DFT results

| Compound | Case | Functional | Remark | Result |
|---|---|---|---|---|
| α-cristobalite SiO2(101) with 4.9 single silanols per nm² | reaction O-H* + SiMe3(NMe2) + H2O → O-SiMe3* + HNMe2 + H2O (first ligand exchange), 1.63 nm² cell | HSE06-D3(BJ)//r²SCAN+rVV10 | not checked against measurements | coadsorption energy of the two molecules prior to reaction (negative when bound) -1.72 eV; energy change on going from the separated reactants to the separated products -1.07 eV; reaction energy to the adsorbed product state, referenced to the separated reactants, before desorption -2.08 eV; ΔE_des for release of both gas-phase products 1.01 eV |
| amorphous InGaZnO4 of low density (5.53 g/cm³) | O atom (bonded to 2 In and 1 Ga at 1.84 to 2.11 Å), defect-free, quenched sample 8 | r²SCAN | such values missed their lab check; a learned potential made the glass | ¹⁷O quadrupole coupling constant (C_Q) 5.39 MHz; EFG asymmetry parameter η 0.08 |
| bare (0001) face of ruthenium | reaction CHO2* + H2 → HCOOH + H* at a full inhibitor layer of HCOOH (bound by HCOOH → CHO2* + ½ H2; 7.6 per nm²), surface cell area 1.57 nm², p = 10 Pa | transition-state theory on r²SCAN+rVV10 | this method missed its lab check on layers' densities and losses | kB T² d ln k/dT for the reaction from the adsorbed state at 250 °C 0.87 eV; log10 of the pre-exponential factor for the reaction from the adsorbed state in s⁻¹ at 250 °C 12.6; log10 of the rate constant from the adsorbed state in s⁻¹ at 250 °C 4.1; common logarithm of the rate coefficient for the reverse process (per second) at 250 °C 12.6; activation energy from the local Arrhenius slope for gaseous product desorption at 250 °C 0.46 eV; log₁₀ of the Arrhenius prefactor for desorption of the gaseous reaction product, in s⁻¹, at 250 °C 17.4 |
| amorphous HfO2 surface with OH at an areal density of 6.7 nm⁻² | surface Hf atom (bonded to 6 O, and to O of the adsorbate; 3.2 Å below the adsorbate-free surface's top heavy atom) beside intact adsorbed acetic acid, θ = 0.84 nm⁻² | r²SCAN ΔSCF on r²SCAN+rVV10 geometries | its lab check passed, but had no case like this; one small patch, and a learned potential made the glass; less sure for a transition metal in a compound | EB(Hf 4f7/2) − EB(substrate Hf 4f7/2) 0.38 eV; Hf 4f7/2 CLS in the initial-state approximation, relative to the substrate peak 0.28 eV; relaxation contribution to the Hf 4f7/2 chemical shift with respect to the substrate peak 0.10 eV |